Calculated properties

HSE06 hybrid DFT gives a Ru interstitial defect in rhombohedral barium metatitanate a distance between Ru and its nearest neighbor O in the 0 charge state of 2.06 Å.
HSE06 hybrid DFT gives a Ru interstitial defect in WO3 (tungstia) (space group No. 14) a distance between Ru and its nearest neighbor O in the +6 charge state of 1.76 Å, a distance between Ru and its nearest neighbor O in the +5 charge state of 1.94 Å, a distance between Ru and its nearest neighbor O in the +4 charge state of 1.93 Å, a distance between Ru and its nearest neighbor O in the +3 charge state of 1.97 Å, a distance between Ru and its nearest neighbor O in the +2 charge state of 2.02 Å and a distance between Ru and its nearest neighbor O in the +1 charge state of 2.03 Å.